Simulation summary

compound & system & method & reaction barrier measured from the adsorbed reactant [eV] & reverse activation energy relative to the separately adsorbed products [eV] \\
\hline
the reaction CH3OH* → CH2OH* + H* on Ru(10-15) precovered with 1.2 chd per nm² & 1.69 nm² cell, chd: 1,3-cyclohexadiene & RPBE//rev-vdW-DF2 & 0.88 & 1.05 \\